Simulation summary

crystal; system; theory; remark; hopping barrier along [001] [eV]; Q∥ (E_f + Em) for diffusion parallel to [001], stoichiometric crystal at 300 °C [eV]; Em (⊥ [001]) [eV]; activation energy for diffusion perpendicular to [001] (formation + migration), stoichiometric crystal at 300 °C [eV]
Si adatom on the Si-terminated (110) surface of B20 RhSi; without reconstruction, thermodynamically most stable termination; DFT (r2SCAN); this method missed its lab check on pure metals' adatoms; 0.79; 1.54; 0.89; 1.64